Calculated properties

Calculations on the reaction O-H* + MoOCl4 → O-MoOCl3* + HCl at a full inhibitor layer of bis(dimethylamino)dimethylsilane (bound by SiMe2(NMe2)2 + H* → SiC4H12N* + C2H7N; 1.8 per nm²), less one molecule per cell, on amorphous Al2O3 with 7.2 OH per nm² (1.11 nm² cell, gas at 10 Pa) with transition-state theory on HSE06-D3(BJ)//r2SCAN+rVV10 (remark: not checked against measurements; one patch of a glass that a learned potential made; other bonds change too; the slab has a lower form; with estimated vibrations) yield a log10 of the net rate per site in s⁻¹, ignoring competing reactions (250 °C) of 4.2, a log10 of the net rate per site in s⁻¹, ignoring competing reactions (400 °C) of 4.1 and a log10 of the net rate per site in s⁻¹, ignoring competing reactions (550 °C) of 4.1. With transition-state theory on HSE06-D3(BJ)//r2SCAN+rVV10, we obtain for the reaction O-H* + Hf(MeCp)2Me2 → O-Hf(MeCp)Me2* + MeCpH (Hf(MeCp)2Me2 = dimethylbis(methylcyclopentadienyl)hafnium) on amorphous SiO2 with 4.1 OH per 100 Å² of surface (1.45 nm² slab cell, gas phase at 10 Pa) (remark: r2SCAN+rVV10 missed its lab check on sticking probabilities; one patch of a glass that a learned potential made; the saddle may be that of another motion; the slab has a lower form; with estimated vibrations) a log10 of the net rate per site in s⁻¹, ignoring competing reactions (150 °C) of -5.6, a log10 of the net rate per site in s⁻¹, ignoring competing reactions (250 °C) of -4.8, a log10 of the net rate per site in s⁻¹, ignoring competing reactions (350 °C) of -4.4 and a log10 of the net rate per site in s⁻¹, ignoring competing reactions (450 °C) of -4.0. With transition-state theory on HSE06-D3(BJ)//r2SCAN+rVV10, we obtain for the reaction O-H* + HfCp2Cl2 → O-Hf(C5H5)2Cl* + HCl (HfCp2Cl2 = dichlorobis(cyclopentadienyl)hafnium) at a full inhibitor layer of butanethiol (bound by BuSH + OH* → C4H9S* + H2O; 3.3 per nm²) on amorphous HfO2 with 6.7 OH per 100 Å² of surface (1.19 nm² slab cell, gas phase at 10 Pa) (remark: not checked against measurements; a surface atom is drawn up, over an unknown barrier; from a constrained structure, not a true saddle; one patch of a glass that a learned potential made; the products lie above the transition state; the top may be a constrained point on the way into the layer; with estimated vibrations) a log10 of the net rate per site in s⁻¹, ignoring competing reactions (150 °C) of -11.8, a log10 of the net rate per site in s⁻¹, ignoring competing reactions (250 °C) of -9.5 and a log10 of the net rate per site in s⁻¹, ignoring competing reactions (350 °C) of -8.2. Calculations on the reaction Ge-H* + SiH2Cl2 → Ge-Cl* + SiH3Cl on Ge(100)-(2×1), with one H on each dimer atom (1.28 nm² cell, gas at 10 Pa) with transition-state theory on optB88-vdW//r2SCAN+rVV10 (remark: r2SCAN+rVV10 missed its lab check on sticking probabilities) yield a log10 of the net rate per site in s⁻¹, ignoring competing reactions (150 °C) of -9.6, a log10 of the net rate per site in s⁻¹, ignoring competing reactions (250 °C) of -7.6, a log10 of the net rate per site in s⁻¹, ignoring competing reactions (350 °C) of -6.3 and a log10 of the net rate per site in s⁻¹, ignoring competing reactions (450 °C) of -5.3. With transition-state theory on optB88-vdW//r2SCAN+rVV10, we obtain for the reaction MoCl5 → MoCl4* + Cl* at a full inhibitor layer of butanal (bound by butanal → C4H7O* + ½ H2; 5.9 per nm²), less one molecule per cell, on bare molybdenum(110) (1.54 nm² slab cell, gas phase at 10 Pa) (remark: not checked against measurements; each molecule is taken to wait as the bound ion; from a constrained structure, not a true saddle; other bonds change too; the adsorbed precursor is ionized, so this holds only at about one per cell; the inhibitors move aside, over an unknown barrier; the product can fall back, so it assumes a further step that takes 1 s; the top may be a constrained point on the way into the layer; with estimated vibrations) a log10 of the net rate per site in s⁻¹, ignoring competing reactions (250 °C) of -1.7, a log10 of the net rate per site in s⁻¹, ignoring competing reactions (400 °C) of 0.0 and a log10 of the net rate per site in s⁻¹, ignoring competing reactions (550 °C) of -1.3. Calculations on the reaction Hthd → thd* + H* (by O-H scission, opening one of the surface's Si-N bonds; Hthd = 2,2,6,6-tetramethyl-3,5-heptanedione (enol)) on a-Si3N4 with an areal density of 4.3 per nm² for NH2 and 4.3 per nm² for NH (2.33 nm² slab cell, gas phase at 10 Pa) with transition-state theory on r2SCAN+rVV10 (remark: this method missed its lab check on sticking probabilities; its edge-sharing tetrahedra may be unusually reactive; one patch of a glass that a learned potential made; the product can fall back, so it assumes a further step that takes 1 s; the slab has a lower form; with estimated vibrations) yield a log10 of the net rate per site in s⁻¹, ignoring competing reactions (150 °C) of -8.8, a log10 of the net rate per site in s⁻¹, ignoring competing reactions (250 °C) of -10.0, a log10 of the net rate per site in s⁻¹, ignoring competing reactions (350 °C) of -10.9 and a log10 of the net rate per site in s⁻¹, ignoring competing reactions (450 °C) of -11.5. Calculations on the reaction Mo(cht)(CO)3 → C10H7MoO3* + H* (by C-H scission; Mo(cht)(CO)3 = tricarbonyl(cycloheptatriene)molybdenum) at a full inhibitor layer of bis(dimethylamino)dimethylsilane (bound by SiMe2(NMe2)2 → SiC4H12N* + C2H6N*; 1.3 per nm²), less one molecule per cell, on bare tungsten(110) (1.48 nm² slab cell, gas phase at 10 Pa) with transition-state theory on r2SCAN+rVV10 (remark: not checked against measurements; assumes that the H is carried off; with estimated vibrations) yield a log10 of the net rate per site in s⁻¹, ignoring competing reactions (150 °C) of 4.1, a log10 of the net rate per site in s⁻¹, ignoring competing reactions (250 °C) of 4.1 and a log10 of the net rate per site in s⁻¹, ignoring competing reactions (350 °C) of 4.1. With transition-state theory on rev-vdW-DF2//r2SCAN+rVV10, we obtain for the reaction HfCp(OMe)3 → Hf(C5H5)(OMe)2* + OMe* (HfCp(OMe)3 = (cyclopentadienyl)trimethoxohafnium) on w-CoO(0001) with a bridging OH density of 5.7 × 10¹⁴ cm⁻² (Co native oxide model) (1.40 nm² slab cell, gas phase at 10 Pa) (remark: this method missed its lab check on sticking probabilities; includes a rearrangement of the surface; other bonds change too; the product can fall back, so it assumes a further step that takes 1 s; the saddle may be that of another motion; this method nearly closes the oxide's gap; with estimated vibrations) a log10 of the net rate per site in s⁻¹, ignoring competing reactions (150 °C) of 0.0, a log10 of the net rate per site in s⁻¹, ignoring competing reactions (250 °C) of -2.3, a log10 of the net rate per site in s⁻¹, ignoring competing reactions (350 °C) of -5.0 and a log10 of the net rate per site in s⁻¹, ignoring competing reactions (450 °C) of -7.0. Calculations on the reaction HfCp(NMe2)3 → C11H22HfN3* + H* (by C-H scission; HfCp(NMe2)3 = (cyclopentadienyl)tris(dimethylamido)hafnium) at a full inhibitor layer of 3-hexyne (bound by hexyne → C6H9* + ½ H2; 2.7 per nm²), less one molecule per cell, on bare copper(111) (1.48 nm² slab cell, gas phase at 10 Pa) with transition-state theory on r2SCAN+rVV10 (remark: not checked against measurements; an unconfirmed saddle; assumes that the H is carried off; the inhibitors move aside, over an unknown barrier; with estimated vibrations) yield a log10 of the net rate per site in s⁻¹, ignoring competing reactions (150 °C) of -2.5, a log10 of the net rate per site in s⁻¹, ignoring competing reactions (250 °C) of -2.6 and a log10 of the net rate per site in s⁻¹, ignoring competing reactions (350 °C) of -2.5. With transition-state theory on r2SCAN+rVV10, we obtain for the reaction MoO2Cl2 → MoOCl2* + O* at a full inhibitor layer of aniline (bound by aniline → C6H6N* + H*; 4.5 per nm²) on bare C54-TiSi2(001) (1.57 nm² cell, gas at 10 Pa) (remark: not checked against measurements; from a constrained structure, not a true saddle; the product can fall back, so it assumes a further step that takes 1 s; the slab has a lower form; the top may be a constrained point on the way into the layer; with estimated vibrations) a log10 of the net rate per site in s⁻¹, ignoring competing reactions (250 °C) of -9.1, a log10 of the net rate per site in s⁻¹, ignoring competing reactions (400 °C) of -7.2 and a log10 of the net rate per site in s⁻¹, ignoring competing reactions (550 °C) of -7.6. Calculations on the reaction [C4H9S]* + SiH3(NiPr2) → NiPr2* + [C4H9S]SiH3 (SiH3(NiPr2) = (diisopropylamino)silane) at a full inhibitor layer of butanethiol (bound by BuSH → C4H9S* + ½ H2; 5.7 per nm²), less one molecule per cell, on bare ruthenium(0001) (1.57 nm² slab cell, gas phase at 10 Pa) with transition-state theory on optB88-vdW//r2SCAN+rVV10 (remark: not checked against measurements; from a constrained structure, not a true saddle; the final products' energy is unknown; with estimated vibrations) yield a log10 of the net rate per site in s⁻¹, ignoring competing reactions (150 °C) of -37.2, a log10 of the net rate per site in s⁻¹, ignoring competing reactions (250 °C) of -30.3 and a log10 of the net rate per site in s⁻¹, ignoring competing reactions (350 °C) of -25.6. With transition-state theory on HSE06-D3(BJ)//r2SCAN+rVV10, we obtain for the reaction O-H* + MoO2Br2 → O-MoOBr2(OH)* on amorphous Ta2O5 with 4.7 OH per 100 Å² of surface (1.27 nm² slab cell, gas phase at 10 Pa) (remark: r2SCAN+rVV10 missed its lab check on sticking probabilities; a higher saddle may lie on the way; includes a surface proton's move; one patch of a glass that a learned potential made; other bonds change too; the product can fall back, so it assumes a further step that takes 1 s; the slab has a lower form; with estimated vibrations) a log10 of the net rate per site in s⁻¹, ignoring competing reactions (150 °C) of -0.4, a log10 of the net rate per site in s⁻¹, ignoring competing reactions (250 °C) of -0.3, a log10 of the net rate per site in s⁻¹, ignoring competing reactions (350 °C) of -1.3 and a log10 of the net rate per site in s⁻¹, ignoring competing reactions (450 °C) of -3.0. Calculations on the reaction O-H* + MoCl5 → O-MoCl4* + HCl at a full inhibitor layer of ethanol (bound by EtOH + OH* → C2H5O* + H2O; 3.4 per nm²) on amorphous MoO3 with 4.1 OH per nm² (a model of molybdenum's native oxide) (1.46 nm² cell, gas at 10 Pa) with transition-state theory on r2SCAN+rVV10 (remark: not checked against measurements; from a constrained structure, not a true saddle; one patch of a glass that a learned potential made; the products lie above the transition state; with estimated vibrations) yield a log10 of the net rate per site in s⁻¹, ignoring competing reactions (250 °C) of 3.1, a log10 of the net rate per site in s⁻¹, ignoring competing reactions (400 °C) of 3.2 and a log10 of the net rate per site in s⁻¹, ignoring competing reactions (550 °C) of 2.6. Calculations on the reaction Mo(C6H6)2 → Mo(C6H6)* + C6H6 on hydroxylated monoclinic ZrO2(-111), with 4.5 bridging OH per nm² (1.33 nm² cell, gas at 10 Pa) with transition-state theory on optB88-vdW//r2SCAN+rVV10 (remark: r2SCAN+rVV10 missed its lab check on sticking probabilities; a lower path may exist; a structure isn't fully relaxed; from a constrained structure, not a true saddle; with estimated vibrations) yield a log10 of the net rate per site in s⁻¹, ignoring competing reactions (150 °C) of -15.8, a log10 of the net rate per site in s⁻¹, ignoring competing reactions (250 °C) of -12.9, a log10 of the net rate per site in s⁻¹, ignoring competing reactions (350 °C) of -10.8 and a log10 of the net rate per site in s⁻¹, ignoring competing reactions (450 °C) of -9.3. Calculations on the reaction [C5H7O2]* + Ru(PhEt)(Et-chd) → [C5H7O2]Ru(PhEt)* + Et-chd (Ru(PhEt)(Et-chd) = (1-ethyl-1,4-cyclohexadiene)(ethylbenzene)ruthenium) at a full inhibitor layer of acetylacetone (enol) (bound by Hacac → C5H7O2* + ½ H2; 3.4 per nm²), less one molecule per cell, on pristine (100) surface of TiN (1.78 nm² slab cell, gas phase at 10 Pa) with transition-state theory on optB88-vdW//r2SCAN+rVV10 (remark: not checked against measurements; a higher saddle may lie on the way; a spectator ligand has slipped on or left its metal; from a constrained structure, not a true saddle; its electronic state is in doubt; with estimated vibrations) yield a log10 of the net rate per site in s⁻¹, ignoring competing reactions (150 °C) of -18.1, a log10 of the net rate per site in s⁻¹, ignoring competing reactions (250 °C) of -14.8 and a log10 of the net rate per site in s⁻¹, ignoring competing reactions (350 °C) of -12.6.